Computed values

bixbyite In2O3 [Ia-3], Sn on In's site next to Zn on In's site, charge +1, spin 1/2, on the In site with 6 O at a mean 2.19 Å and the In site with 6 O at a mean 2.19 Å, about C1 symmetry, nucleus: Zn with 4 O at 2.01 to 2.15 Å, part of the defect, 2.63 Å from the atom with the most spin by DD-PBE0 on HSE06 geometries (remark: a lower, rearranged state exists) → net spin on the atom (in its Voronoi cell) 0.002 electrons